[RPBE on rescaled rev-vdW-DF2 geometries] Sc_Mo substitutional defect in the outermost plane of the stepped Mo(321) facet (remark: the same calculation in rev-vdW-DF2 missed its lab check on pure metals): energy to replace one molybdenum atom with scandium using the elemental solids as reservoirs = -1.13 eV, segregation energy relative to the equivalent site 4.0 Å below the surface (negative if this site is favored) = -1.11 eV
[DFT-r2SCAN] cobalt monosilicide [P213], I trapped at a vacancy of Si, I neighboring 7 Co and 6 Si, vacancy creation included, reference states: I2(g) for added I, elemental silicon for removed Si (remark: not checked against measurements): solution energy without ZPE correction = 6.40 eV, ZPE-corrected solution energy = 6.44 eV
[scalar-relativistic Hartree-Fock] an isolated pair of neutral Os and Ir atoms, lowest electronic state found, relative to the separate atoms (remark: not checked against measurements; lacks spin-orbit coupling, which matters here): pair interaction energy at an interatomic distance of 1.1 Å = 184.7 eV, pair interaction energy at an interatomic distance of 1.2 Å = 113.0 eV, pair interaction energy at an interatomic distance of 1.3 Å = 68.95 eV, pair interaction energy at an interatomic distance of 1.4 Å = 42.02 eV, pair interaction energy at an interatomic distance of 1.5 Å = 25.71 eV, pair interaction energy at an interatomic distance of 1.6 Å = 15.96 eV
[DFT-PBEsol] perovskite SrHfO3 with 1 Zn for Sr in 8 formula units, stress-free, space group Pm, pseudocubic axes a ≤ b ≤ c, single domain at 0 K and fixed strain (remark: the same calculation in r2SCAN+rVV10 missed its lab check): static relative permittivity ε_r (lowest principal value) = 24.2, intermediate principal component of the diagonalized static dielectric tensor = 26.9, ε_static (largest eigenvalue) = 29.4
[rev-vdW-DF2] an adatom of Ti on free-standing monolayer WSe2 (2H) under 4% biaxial tension: ground-state charge for electron chemical potential at midgap = 1 e
[rev-vdW-DF2] S_Ni defect 0.1 Å beneath the Ni/Si-terminated (010) surface of NiSi, off-site relaxation of S, indices for a cell with b < a < c (remark: this method missed its lab check on pure metals; metastable, as the impurity lies lower away from the site): substitutional formation energy (S from H2S(g) − H2(g), Ni to ferromagnetic solid Ni) = -0.50 eV, segregation energy relative to the equivalent site 5.0 Å below the surface (negative if this site is favored) = -3.58 eV
[a mean-field microkinetic model on rev-vdW-DF2 (worse than guessing on published processes)] Ir(hfac)(CO)2/H2 thermal ALD process for Ir on Ir(211), doses: 10 Pa for 2 s then 100 Pa for 10 s, with 5 s purges, hfac: hexafluoroacetylacetonate (remark: this model missed its lab check; every site acts as a step edge in the model; the precursor already loosens a ligand as it lands; the model has no sink for the precursor's carbon, so any that stays limits growth; the precursor may go on decomposing, so the real window may end far lower; the film may be impure): onset temperature of the ALD window in a scan from 50 to 400 °C = 150 °C
[r2SCAN molecular dynamics] uncovered (-111) face of HfO2 in the monoclinic phase, one impact of a neutral 50 eV Ar atom, tilted 30° from normal incidence, impact parameter 1.97 Å relative to O 1.0 Å under the top and 0.48 Å relative to Hf 1.5 Å under the top, 0 K, depth referenced to the highest host atom (negative above) (remark: one trajectory, not a mean): depth of the incident particle at 0.8 fs = -3.20 Å, depth of the incident particle at 5 fs = -2.64 Å, depth of the incident particle at 9.2 fs = -2.08 Å, depth of the incident particle at 13.4 fs = -1.51 Å, depth of the incident particle at 17.6 fs = -0.96 Å, depth of the incident particle at 21.9 fs = -0.40 Å